When the O_As–O_As complex in zincblende aluminum arsenide (space group F-43m) (charge state +2, C_2v symmetry) is calculated with r²SCAN (remark: further local modes may be missing), the mean bond length d_O–Al from the second O of the defect pair to its 3 nearest Al atoms (64-atom host supercell, 1×1×1 k-mesh) is 1.925 Å, the mean separation of one of the defect's two oxygen atoms from 3 neighbouring aluminum atoms in a cell of 64 lattice sites sampled at one k-point is 1.925 Å and the total spin magnetic moment is 0 Bohr magnetons.